DFT results

When gaseous NEt (name: ethylnitrene) is calculated with ωB97M-V without VV10//ωB97X-D3(BJ), the μ is 2.26 D.

When a rutile (101) TiO2/SnO2 SL (single-domain P21/c phase at 0 K, repeating sequence of 2 and 1 cation layers, strain clamped at the stress-free state, undistorted rutile axes) is calculated with DFT-LDA (remark: the same calculation in r2SCAN+rVV10 missed its lab check; the rutile cell can't hold a distortion that may lower it; undoped rutile TiO2 comes out much too soft), the smallest eigenvalue of the static dielectric tensor is 31.2, the intermediate principal static relative permittivity is 47.6 and the largest principal zero-frequency dielectric constant is 56.2.

When C on O's site next to N on O's site in α-quartz SiO2 (P3221) (charge +1, C1 symmetry, local vibrational mode: the highest of 2, mainly a stretch of N-C) is calculated with PBEsol at r2SCAN's lattice (remark: its lab check passed, but had no case like this), the vibrational frequency in the harmonic approximation is 1395 cm-1.

When the band of the C-H stretch of CH2 bonded to C and N (the higher in wavenumber of 2 such; 2 modes per cell) at the reacting site after the step Hf(NEtMe)4 → Hf(NEtMe)3* + NEtMe* on bare buckled-dimer Si(100)-p(2×2) surface (slab model with a cell area of 1.2 nm²) is calculated with r2SCAN+rVV10 (remark: the product may have lower forms), the lowest harmonic frequency in the band is 3004 cm-1, the ν̃_harm of the band's highest-wavenumber component is 3034 cm-1, the harmonic vibrational frequency for an electric field normal to the surface is 3017 cm-1 and the harmonic wavenumber ν̃ probed by an in-plane electric field is 3029 cm-1.

We ran r2SCAN meta-GGA on an O atom (bonded to 4 In; to 3 In without the defect; 3.85 Å from the defect) at interstitial H (charge +1; as a hydroxyl; nearest metals In at 2.5 Å, In at 2.7 Å, Zn at 2.7 Å, In at 2.9 Å and In at 3.1 Å) in amorphous In-Ga-Zn oxide (In:Ga:Zn = 10:1:1) (remark: such values missed their lab check; a learned potential made the glass) and found that its C_Q(¹⁷O) is 4.53 MHz and its electric field gradient asymmetry parameter is 0.39.

We ran CCSD(T)//PBE0-D3(BJ) on the gas-phase reaction InH3(CO) → InH3 + CO and found that its ΔH_diss(298 K) of the bond is 22.0 kJ/mol.

When Ni(acac)2 + H → Ni(acac) + H(acac) (all species adsorbed on Ni(111)) (Hacac: acetylacetone (enol), acac: acetylacetonate) is calculated with harmonic transition-state theory on r2SCAN+rVV10//rev-vdW-DF2 (remark: the same calculation in rev-vdW-DF2 missed its lab check on barriers; its magnetic state may differ from rev-vdW-DF2's; close to its periodic image, so may depend on the cell's size; the saddle is only one stage's, and another may be higher; DFT didn't follow the whole path), the log10 of the forward rate constant in s⁻¹ at 200 °C, per site at unit coverages is -0.3, the log10 of the forward rate constant in s⁻¹ at 300 °C, per site at unit coverages is 2.3 and the log10 of the forward rate constant in s⁻¹ at 400 °C, per site at unit coverages is 4.2.

We ran HSE06 on r2SCAN+rVV10 geometries on an isolated slab with 2 metal-atom layers built from bulk ferroelectric Pca21 Hf0.5Zr0.5O2 in the (001) orientation (adsorbed OH⁻/H⁺ pairs at 1 per 26 Å² (anion on the positive face, cation on the negative), alternately stacked Hf and Zr planes, polar direction parallel to c) (remark: not checked against measurements; it may have no barrier to the lower form; sensitive to the arrangement of H; only metastable; the k-mesh can miss a band edge) and found that its electron affinity E_vac − EC (bulk EC, surface with positive bound polarization charge) is 1.99 eV and its electron affinity E_vac − EC (bulk EC, surface with negative bound polarization charge) is 1.62 eV.

When the reaction Ni(CH2CHCH2)(Cp)* → Ni(CH2CCH2)(Cp)* + H* on Si-terminated NiSi2(111) is calculated with RPBE//rev-vdW-DF2 (remark: only an estimate, as no saddle converged), the activation energy (Ea) relative to the adsorbed reactant state is 1.03 eV and the transition-state energy relative to the gas-phase reactant is 0.58 eV.

We ran binary-encounter-Bethe (BEB) theory on Hartree-Fock orbitals with an ωB97M-V threshold on gaseous Hf(EtCp)(NMe2) (name: (dimethylamido)(ethylcyclopentadienyl)hafnium) (remark: not checked against measurements; Hartree-Fock's electronic state may differ from DFT's; spin-contaminated) and found that its Maxwellian-averaged ionization rate coefficient at an electron temperature of 2 eV is 3.2e-15 m³/s, its Maxwellian-averaged ionization rate coefficient at an electron temperature of 3 eV is 1.4e-14 m³/s, its Maxwellian-averaged ionization rate coefficient at an electron temperature of 5 eV is 6e-14 m³/s and its Maxwellian-averaged ionization rate coefficient at an electron temperature of 10 eV is 2.4e-13 m³/s.

When cymene adsorbed on Ru(10-15) (cymene: p-cymene) is calculated with rev-vdW-DF2 (remark: this method missed its lab check), the binding energy to the surface (negative if bound) is -2.90 eV and the ΔEf [CH4(g)/H2(g) reference] is 5.72 eV.

We ran r2SCAN+rVV10 on a surface Si atom (bonded to O and 3 C; 1.6 Å below the surface's top heavy atom; one of 12 alike) of (0001)-oriented 4H-SiC with a single OH attached to every outermost silicon atom (remark: an idealized termination) and found that its r(Si-O) is 1.65 Å, its shortest Si-C bond distance is 1.87 Å and its longest Si–C bond length is 1.88 Å.

When AlH(CH3) adsorbed on Al-terminated Al3Ti(110) is calculated with rev-vdW-DF2 (remark: this method missed its lab check), the formation energy from bulk Al and gaseous CH4 is -0.17 eV.

When an O atom (bonded to 2 In, 1 Ga and 1 Zn at 1.89 to 2.28 Å) in amorphous InGaZnO_x (In/Ga/Zn molar ratio 4/1/1) (non-defective cell, melt-quench realization 4) is calculated with HSE06 on r2SCAN geometries (remark: such values missed their lab check; a learned potential made the glass), the C_Q(¹⁷O) is 3.59 MHz.

When polar orthorhombic (Pca21) HfO2 with Sr on 3.12% of the cation sites and compensating vacancies on 1.56% of the O sites ((001) film at +1% biaxial strain, one quasi-random Hf31SrO63 cell, uniform polarization reversal through the tetragonal structure) is calculated with HSE06 on r2SCAN+rVV10 geometries (remark: the tetragonal structure is no minimum here, so the path may pass by others), the calculated Eg (at the transition state) is 5.54 eV.

We ran PBEsol ΔSCF on r2SCAN+rVV10 geometries on an O atom (in C2H5O; bonded to C, and to 3 Ta of the surface) of reacted EtOH (split into C2H5O (on Ta) and H (on Ta)) on clean (110) surface of tantalum (at a coverage of 0.81/nm²) (remark: other products may be lower) and found that its O 1s core-level binding energy relative to EF (calibrated against one experimental peak) is 532.48 eV.

We ran r2SCAN on r2SCAN+rVV10 geometries on intact adsorbed HfCp(NMe2)3 on clean (100)-oriented TiN surface (at a coverage of 0.86/nm²) and found that its work function after adsorption is 2.41 eV.

We ran B2GP-PLYP-D3(BJ)//ωB97X-D3(BJ) on the gas-phase dissociative ionization e⁻ + SnMe(OH)2 → SnMe(OH)⁺ + OH + 2 e⁻ (remark: not checked against measurements) and found that its thermochemical threshold Eth(0 K) is 10.57 eV.

When the gas-phase dissociative electron attachment e⁻ + VO(OMe)3 → V(OMe)3 + O⁻ is calculated with PBE0-D3(BJ)//ωB97X-D3(BJ) (remark: not checked against measurements), the thermochemical threshold Eth(0 K) is 4.53 eV.

We ran harmonic transition-state theory on optB88-vdW//rev-vdW-DF2 on the reaction Ir(EtCp)* + O* → Ir(cyclo[C(CHCH3)CHCHCHCH])* + OH* on Ir(211) (remark: the same calculation in rev-vdW-DF2 missed its lab check on barriers) and found that its log10 of the forward rate constant in s⁻¹ at 200 °C, per site at unit coverages is 1.9, its log10 of the forward rate constant in s⁻¹ at 300 °C, per site at unit coverages is 4.0, its log10 of the forward rate constant in s⁻¹ at 400 °C, per site at unit coverages is 5.4 and its log₁₀(k_−1/s⁻¹), reverse step, per site with θ = 1 for each reacting adsorbate, T = 300 °C is -0.2.

When Ag_Al at the Σ5 (310)[001] STGB of CsCl-type RuAl (area per solute atom of 0.84 nm²) is calculated with r2SCAN meta-GGA (remark: not checked against measurements), the Rice-Wang strengthening energy per solute atom (positive = strengthening, negative = embrittling), solute in its most stable site on either fracture surface is -0.23 eV, the areal change in separation energy caused by the solute, for the most favorable site on either fracture surface is -0.04 J m-2 and the energy to transfer the solute from a substitutional site in bulk RuAl to its most stable site on either fracture surface is -1.91 eV.

When gaseous CoO2 (name: cobalt dioxide) is calculated with ωB97X-D3(BJ) (remark: a ground state's spin is unsure), the stockholder (Hirshfeld) charge on Co is 0.61 e, the lowest Hirshfeld (stockholder) charge at any one oxygen centre is -0.32 e, the most positive oxygen Hirshfeld atomic charge is -0.30 e, the Hirshfeld spin population on the Co atom is 2.81, the minimum Hirshfeld atomic spin population ρs(O) is -0.76 and the highest Hirshfeld-partitioned spin population at a single O center is 0.95.

We ran ωB97X-D3(BJ) on gaseous Co(CO)(NO)(NCMe)⁺ (doublet, cation of: (acetonitrile)(carbonyl)(nitrosyl)cobalt) and found that its zero-point energy correction is 1.687 eV.

We ran PBEsol + dilute-defect thermodynamics on the Zr_i defect in orthorhombic zirconium monosilicide (ZrSi) (Cmcm, #63) (after kicking one silicon atom out of its site) (remark: not checked against measurements; may not be converged with the cell's size) and found that its effective energy of formation of the defect at low temperature, stoichiometric crystal is 8.09 eV.